Formula	Case	Theory	Remark	Result
free-standing ZrO2 slab (parent phase: monoclinic P21/c, orientation: (-101), cation layers: 8)	each surface carrying 3 added HF per 35 Å²	r²SCAN+rVV10	not checked against measurements	mean bond length in cation plane 1 from each surface, averaged over both sides 2.107 Å; mean bond length in cation plane 2 from each surface, averaged over both sides 2.135 Å; mean bond length in cation plane 3 from each surface, averaged over both sides 2.140 Å; mean bond length in cation plane 4 from each surface, averaged over both sides 2.141 Å
free-standing HfO2 slab (parent phase: monoclinic P21/c, orientation: (-111), cation layers: 5)	each surface carrying 1 added H2O per 44 Å²	r²SCAN+rVV10	not checked against measurements	mean bond length in cation plane 1 from each surface, averaged over both sides 2.136 Å; mean bond length in cation plane 2 from each surface, averaged over both sides 2.125 Å; mean bond length in cation plane 3 from each surface, averaged over both sides 2.124 Å
a free-standing (111) film of 2 cation layers cut from monoclinic (P21/c) Hf0.5Zr0.5O2	Hf and Zr in alternate planes, bare	r²SCAN+rVV10	not checked against measurements	mean bond length in cation plane 1 from each surface, averaged over both sides 2.104 Å